DFT results

compound & space group & case & method & remark & formation energy [eV] \\
\hline
orthorhombic Ga3 Sr2 & Cmcm & neutral Ga vacancy (site 2 of 3), 50-atom cell, Sr-rich & PBEsol & - & 0.76 \\
tetragonal Mg1 Pd6 Sc1 & P4/mmm & neutral Mg vacancy, 32-atom cell, from the pure elements & r²SCAN+rVV10 & - & 3.26 \\
tetragonal Al1 Pt9 Ta2 & P4/mmm & neutral Pt vacancy (site 2 of 4), 24-atom cell, from the pure elements & PBEsol & - & 1.92 \\
Co11Pd3Ni2 & Pm & neutral Ni vacancy (next to 10 Co, 1 Ni and 1 Pd), 32-atom cell, from the pure elements & PBEsol & - & 2.03 \\
orthorhombic O3 Sn1 Sr1 & C2221 & neutral O self-interstitial, 40-atom cell, from the pure elements & r²SCAN & - & 0.19 \\
triclinic S1 Zr3 & P1 & neutral S self-interstitial, 32-atom cell, S-rich & MACE-MPA-0 (machine-learned potential) & - & -0.64 \\
rhombohedral C3 Mo2 Nb1 Ta1 & R3m & neutral C vacancy (next to 3 Mo and 3 Nb), 28-atom cell, from the pure elements & PBEsol & - & -0.23 \\
orthorhombic B1 Ga1 N1 P1 & Pmc21 & neutral P vacancy, 32-atom cell, from the pure elements & r²SCAN & - & 3.17 \\
Ta3Nb2 & I4/mmm & neutral Nb-on-Ta antisite (next to 8 Nb), 25-atom cell, Nb-rich & HSE06 & doubtful: it includes the strain energy of another functional's geometry & -0.03 \\
CdHgZnSe3 & P3m1 & neutral Se-on-Hg antisite (site 1 of 2), 36-atom cell, from the pure elements & r²SCAN & - & 1.65 \\
tetragonal Au1 Ga3 Ni4 & P4/mmm & neutral Au-on-Ga antisite defect (site 1 of 3), 32-atom cell, from the pure elements & r²SCAN & - & 1.01 \\
tetragonal As1 P1 Sc2 & P4/mmm & neutral Li interstitial, 32-atom cell, from the pure elements & r²SCAN & - & 0.59 \\
tetragonal In1 Zr3 & I4/mmm & neutral Zr vacancy (site 1 of 2), 36-atom cell, Zr-rich & PBEsol & - & 2.14 \\
HfRh4Ga3 & P4/mmm & neutral Rh-on-Ga antisite (site 1 of 3), 32-atom cell, from the pure elements & r²SCAN-L & doubtful: it includes the strain energy of another functional's geometry & 1.87 \\
TiMo7 & P4/mmm & neutral Ti-on-Mo antisite (site 4 of 4), 32-atom cell, Mo-rich & SevenNet-l3i5 (machine-learned potential) & - & 0.16 \\
trigonal Al1 Mg14 Sn1 & P312 & neutral Mg vacancy (next to 1 Al, 10 Mg and 1 Sn), 48-atom cell, from the pure elements & PET-OMat-S (machine-learned potential) & - & 0.67 \\
Ca3Ag2Zn2P4 & P-3m1 & neutral Zn vacancy, 33-atom cell, from the pure elements & r²SCAN & - & 1.43 \\
tetragonal Ge2 La2 Pd5 & P4/mmm & neutral Ge-on-Pd antisite defect (14-fold site), 36-atom cell, from the pure elements & SevenNet-l3i5 (machine-learned potential) & - & 0.57 \\
hexagonal Mo1 N6 Nb2 Zr3 & P-6m2 & neutral Mo vacancy, 48-atom cell, from the pure elements & SG4 & doubtful: it includes the strain energy of another functional's geometry & 1.25 \\
rhombohedral C2 K2 Mg1 O6 & R-3m & neutral H interstitial, 33-atom cell, from the pure elements & MACE-MPA-0 (machine-learned potential) & - & 1.12 \\
Ni6HfGe4 & P-6m2 & neutral Ge vacancy (6-fold site), 33-atom cell, from the pure elements & vdW-DF-cx & doubtful: it includes the strain energy of another functional's geometry & 2.16 \\
trigonal Ba3 Hf2 O9 V1 & P-3m1 & neutral O vacancy (next to 2 Hf), 30-atom cell, from the pure elements & SOGGA & doubtful: it includes the strain energy of another functional's geometry & 5.89 \\
monoclinic Ge4 Mo3 Si4 Ta1 & Pm & neutral C interstitial, 24-atom cell, from the pure elements & LAK & doubtful: it includes the strain energy of another functional's geometry & 2.94 \\
monoclinic Cd4 Hg3 Se3 Te4 & Cm & neutral Se vacancy (site 2 of 3), 42-atom cell, from the pure elements & r²SCAN+SOC & doubtful: it includes the strain energy of another functional's geometry & 2.20 \\
B2 BeTi & - & neutral Ti-on-Be antisite defect, 64-atom cell, Be-rich & PET-OMat-S+D3(BJ) (machine-learned potential) & - & 1.75 \\
rhombohedral Fe1 La2 Mg1 O6 & R-3 & neutral O self-interstitial, 40-atom cell, from the pure elements & BEEF-vdW & doubtful: it includes the strain energy of another functional's geometry & 2.52 \\
trigonal Al3 Au1 Cu1 Ni1 Zr3 & P3 & neutral Al vacancy, 27-atom cell, from the pure elements & r²SCAN+SOC & doubtful: it includes the strain energy of another functional's geometry & 3.15 \\
monoclinic Au2 Ir1 Zn5 & C2/m & neutral Zn-on-Au antisite defect, 32-atom cell, from the pure elements & PBEsol & - & 0.17 \\
rhombohedral Al3 Hf2 Ru1 & R-3m & neutral Hf vacancy, 24-atom cell, from the pure elements & LAK & doubtful: it includes the strain energy of another functional's geometry & 3.04 \\
BaUSi2O8 & Cmcm & neutral Si interstitial, 24-atom cell, from the pure elements & PBEsol & - & 3.86 \\
hexagonal Ga3 Mg10 Zn3 & P-62m & neutral Zn-on-Ga antisite defect, 32-atom cell, from the pure elements & PET-OMAD-S (machine-learned potential) & - & 0.21 \\
monoclinic Mg4 S7 Se1 Zn4 & Pm & neutral S vacancy (site 7 of 7), 32-atom cell, from the pure elements & r²SCAN & - & 4.48 \\